Computed values

| Crystal | Space group | Case | Theory | Remark | Result | expt. |
|---|---|---|---|---|---|---|
| tin disulfide | Pnma | - | r2SCAN+rVV10 | - | formation energy -0.50 eV/atom | SnS2 (hexagonal, P-3m1): formation enthalpy -153.6 kJ/mol (298.15 K) |
| Mg<sub>5</sub>SeS<sub>4</sub> | R3m | - | HSE06+D3 | - | net magnetic moment 0.00 μB/atom | - |
| Ni<sub>5</sub>Cr<sub>2</sub>O<sub>8</sub>(0001) surface | P-3 | - | DFT (r2SCAN) | - | surface energy 1.49 J/m2 | - |
| SnGe<sub>3</sub>O<sub>8</sub> | Cmmm | - | DFT (r2SCAN) | - | bulk modulus 237 GPa | - |
| SnGe<sub>2</sub>Si | I-42d | - | DFT (r2SCAN) | - | bulk modulus 68 GPa | - |
| CsBa<sub>6</sub>HfRu<sub>4</sub>O<sub>18</sub> | R3m | - | r2SCAN+rVV10 | - | net magnetic moment 0.00 μB/atom | - |
| Bi2Ge3Te6 | R-3m | - | r2SCAN+D4 | - | bulk modulus 34 GPa | - |
| eta2-CuAl | C2/m | (40-1) surface | RPBE | - | work function 4.28 eV | - |
| Nb<sub>3</sub>Ir<sub>3</sub>Pt<sub>2</sub>(102) surface | P4<sub>2</sub>/n | - | DFT (r2SCAN) | - | surface energy 2.39 J/m2 | - |
| orthorhombic Ca<sub>3</sub>AsN(112) surface | - | - | r2SCAN+rVV10 | - | surface energy 1.06 J/m2 | - |
| KCa<sub>6</sub>V<sub>4</sub>O<sub>17</sub> | R-3m | - | r2SCAN+U | - | formation energy -2.92 eV/atom | - |
| PbLa7GaAl7O24 | P1 | (10-1) surface | DFT (r2SCAN) | - | surface energy 1.54 J/m2 | - |
| Cu<sub>16</sub>Cd<sub>8</sub>Sn<sub>7</sub>TcTe<sub>24</sub>Se<sub>8</sub> | Cm | - | r2SCAN+rVV10 | the magnetic order is undecided | largest atomic moment 0.65 μB; magnetisation 0.01 T; lead of parallel spins over the best other order -1 meV per magnetic atom | - |
| CsBiTeS | P2<sub>1</sub>/c | - | r2SCAN+rVV10 | - | bulk modulus 24 GPa | - |
| RbY4TaO9 | P21/m | - | r2SCAN+rVV10 | - | volume 14.3 Å³/atom | - |
| silver metaborate | Cc | - | hybrid DFT (HSE06) | - | volume 15.7 Å³/atom | - |
| La6Zn2O6Te2Se3 | Imm2 | - | evGW0 | - | computed band gap 3.36 eV | - |
| Sc<sub>6</sub>In<sub>2</sub>N<sub>5</sub> | P6<sub>3</sub>/mmc | - | r2SCAN+rVV10 | - | density 5.18 g/cm³; energy above competing phases 35 meV/atom; cohesive energy 6.01 eV/atom; states at Fermi level 0.23 per eV per atom | - |
| ThHf<sub>2</sub>O<sub>6</sub> | P-31m | - | PBE0 | - | computed least direct gap 6.95 eV; computed band gap with spin-orbit coupling 6.91 eV; density 8.97 g/cm³; energy above competing phases 104 meV/atom | - |
| Mg19OsS20 | R-3m | - | r2SCAN+rVV10 | - | volume 17.3 Å³/atom | - |
| MgSn<sub>5</sub>Si<sub>4</sub>Se<sub>12</sub> | P312 | H at an interstitial site | the study of a defect (r2SCAN+rVV10, against HSE06's band edges) | - | defect's formation energy in mid-gap, under the growth that favours it 0.96 eV | - |
| BaSr<sub>9</sub>Be<sub>4</sub>Ti<sub>2</sub>N<sub>12</sub> | P4/nmm | - | DFT (r2SCAN) | - | mean surface energy of the equilibrium shape 0.61 J/m²; share of the equilibrium shape on its main form of face 51 %; flatness of the equilibrium shape 2.19; elongation of the equilibrium shape 1; sphericity of the equilibrium shape 0.77; formation energy of a 5 nm particle -1.046 eV per atom | - |
| Fe<sub>6</sub>Co<sub>3</sub>Sn<sub>7</sub>Ge<sub>2</sub> | P6/mmm | - | DFT-PBEsol | - | volume 16.0 Å³/atom | - |
| NaCa<sub>5</sub>Cr<sub>4</sub>Si<sub>5</sub>O<sub>20</sub>(AsO<sub>4</sub>) | I-4c2 | - | r2SCAN+U | - | formation energy -2.95 eV/atom | - |
| In27As26I | F-43m | - | DFT-PBEsol | - | formation energy -0.17 eV/atom | - |
| CaAg<sub>3</sub>HfTa<sub>3</sub>O<sub>12</sub> | R3c | - | TASK | - | computed band gap 3.34 eV | - |
| VAgAl | P4/nmm | - | DFT (r2SCAN) | - | density 6.79 g/cm³; cohesive energy 3.88 eV/atom; states at Fermi level 0.41 per eV per atom | - |
| TmHfN<sub>2</sub> | R-3m | - | DFT-PBEsol | - | volume 12.2 Å³/atom | - |
| Hf2CuB3 | P-3m1 | (0001) surface | DFT (r2SCAN) | - | surface energy 1.36 J/m2 | - |
| CsSc<sub>16</sub>Hf<sub>12</sub>B<sub>6</sub>S<sub>24</sub> | P2/m | - | r2SCAN+rVV10 | - | formation energy -1.82 eV/atom | - |
| HgGaBS<sub>4</sub> | I-4 | - | HSE06+D3 | - | formation energy -0.55 eV/atom | - |
| CaCo<sub>2</sub>Pt<sub>2</sub> | I4/mmm | - | DFT (r2SCAN) | - | net magnetic moment 0.90 μB/atom | - |